Calculated properties

Formula & Symmetry & System & expt. & Functional & Remark & Highest zone-center phonon frequency [cm-1] \\
\hline
rhombohedral Hf$_{3}$Ta$_{2}$Nb$_{2}$N$_{7}$ & R3m & - & - & PET-OMAD-S (machine-learned potential) & without LO-TO splitting & 597 \\
trigonal LaYO$_{3}$ & P3m1 & at a pressure of 5 GPa & - & DFT (PBEsol) & without LO-TO splitting & 507 \\
o-HfO$_{2}$ & Pca2$_{1}$ & uniaxial strain ∥ [100]: +2.4% & unstrained HfO2 (monoclinic, P21/c): highest zone-centre phonon 774 cm⁻¹ (highest Raman-active mode, Raman spectroscopy) & DFT (PBEsol) & without LO-TO splitting & 722 \\
PbGeSSe & Pmm2 & - & - & PET-OMat-S (machine-learned potential) & without LO-TO splitting & 228 \\